PBEsol run on VNi2Ge [P21/m] finished: ΔEf = -0.3 eV/atom
r2SCAN run on Hf2NbTl [Cmcm] finished: Debye temperature derived from elastic moduli = 230.1 K
r2SCAN run on HfAlGe [Cmcm], +1.5% biaxial strain in the (001) plane finished: volume per atom = 18 A^3/atom
LDA run on U2RuGa8 [P4/mmm], uniaxial ε_[001] = +2.4%, ε⊥ = 0 (remark: not the ground state) finished: mean density of states in a window of roughly ±0.4 eV centred on EF = 1.242 states/eV per atom, spin polarisation near the Fermi level = 30.47 %, strain energy = 5.463 meV atom⁻¹, uniaxial tensile stress (negative in compression) = 4.086 GPa
SevenNet-0 (machine-learned potential) run on LaAgAuGa2 [P4/nmm] finished: volume per atom = 22 A^3/atom
r2SCAN run on Fe3Rh4Si [I4/mmm] finished: volume per atom = 13 A^3/atom
PBEsol run on Ca4SnGeS6 [C2/m] finished: directional harmonic mean hole mass ⟨1/mh*⟩⁻¹ = 0.352 m0
PBEsol run on BaNi4O7 [P63/m], cell parameters taken from BaFe4O7 finished: mean density of states in a window of roughly ±0.4 eV centred on EF = 0.499 states/eV per atom, spin polarisation near the Fermi level = -41.35 %, largest atomic spin magnetic moment = 1.361 Bohr magnetons
LDA run on CdGeTe [P3m1] finished: K0 = 48 GPa
PET-MAD-S 1.6 (machine-learned potential) run on GaSb [Cmcm] finished: Debye temperature derived from elastic moduli = 211.0 K; vs observed: GaSb (F-43m): Debye temperature 267 K
HSE06+BSE run on LuGaCl6 [C2] (remark: doubtful) finished: lowest direct exciton binding energy = 1.554 eV, lowest dipole-allowed exciton energy = 3.894 eV, threshold energy for strong absorption (10 per micrometer) = 3.784 eV, 589 nm reflectivity = 9.781 %, refractive index n (λ = 589 nm) = 1.910
r2SCAN run on K4CuAgSbBi [Cm] finished: volume per atom = 34 A^3/atom
r2SCAN run on Ca2N2Br [C2/c], -0.5% equibiaxial strain in (010) finished: a-axis length = 14.34 Å, cell parameter along the b axis = 3.956 Å, unit-cell parameter c = 6.508 Å, volumetric mass density = 3.468 g/cm3, mean nearest-neighbour distance = 2.027 Å, smallest first-neighbour distance of calcium = 2.235 Å
r2SCAN+rVV10 run on Ta5WMn4 [P4/mmm], P = 3 GPa finished: computed band-gap energy = 0.0 eV
PET-MAD-S 1.6 (machine-learned potential) run on Ta7Co6 [R-3m], at 6 GPa finished: volume per atom = 14 A^3/atom
rev-vdW-DF2 run on LiO2I [Cmcm] (remark: doubtful) finished: directional harmonic mean hole mass ⟨1/mh*⟩⁻¹ = 1.742 m0
r2SCAN run on PbCa3O4 [Pm-3m] finished: volume per atom = 15 A^3/atom
MACE-MPA-0 (machine-learned potential) run on Sr2PdAg [Fm-3m] finished: ΔEf = -0.4 eV/atom
PBEsol run on B20 chromium monogermanide [P213], tetrahedral spin order finished: mean density of states in a window of roughly ±0.2 eV centred on EF = 1.204 states/eV per atom, largest atomic spin magnetic moment = 0.000 Bohr magnetons, energy relative to the ferromagnetically initialized state = 10.50 meV per Cr atom
PBEsol+DMFT run on VOH3 [Aem2] finished: maximum dynamically screened moment of a d shell in the paramagnetic state = 1.696 Bohr magnetons, max. d-shell μ_inst = 2.180 Bohr magnetons, quasi-particle mass in units of the bare band mass = 4.117
r2SCAN run on Sc6O3N2 [C2/m] finished: a-axis length = 5.493 Å, cell parameter along the b axis = 9.506 Å, unit-cell parameter c = 5.479 Å, volumetric mass density = 4.254 g/cm3, mean nearest-neighbour distance = 2.184 Å, β (conventional cell) = 109.4 °
r2SCAN run on NiAu4 [Immm], cell parameters taken from PdAu4 finished: mean nearest-neighbour distance = 2.769 Å, average Ni-site bond length (12 nearest neighbors) = 2.841 Å
HSE06 run on Rb4ZrTiP4 [I222] finished: volumetric mass density = 3.007 g/cm3, mean nearest-neighbour distance = 2.827 Å, a-axis length = 6.597 Å, cell parameter along the b axis = 7.472 Å, unit-cell parameter c = 13.55 Å, average P-site bond length (2 nearest neighbors) = 2.458 Å
HSE06+D3 run on NaGaSe2 [Ibam], cell parameters taken from AgGaSe2 finished: CBM effective mass = 0.39 m0
PBEsol run on Sr2FeMoS6 [Fm-3m] finished: magnetic moment per atom = 0.3 Bohr magnetons per atom
HSE06+D3(BJ) run on GaBr2I [C2/m], P = 4 GPa finished: computed band-gap energy = 3.8 eV
PBEsol run on Ti5Co4Ag [P4/mmm], uniaxial ε_[110] = +1.5%, ε⊥ = 0 finished: mean nearest-neighbour distance = 2.562 Å, smallest first-neighbour distance of silver = 2.880 Å, largest Ag–ligand distance in the first coordination shell = 2.915 Å
HSE06+D3 run on C10H6O6 [C2/c], P = 3 GPa finished: computed direct gap Eg,dir = 3.217 eV
LDA run on SrPdCoAl5 [Imm2] finished: mean density of states in a window of roughly ±0.2 eV centred on EF = 0.473 states/eV per atom
PBEsol run on ScSb2O4Cl [P4/mmm] finished: volume per atom = 14 A^3/atom
LDA run on Sc2Pd6B [Fm-3m] finished: softest optical mode frequency at q = 0 (negative if unstable) = 87.99 cm-1
PET-OMAD-S (machine-learned potential) run on KP6 [Pm-3m] finished: ΔEf = 0.5 eV/atom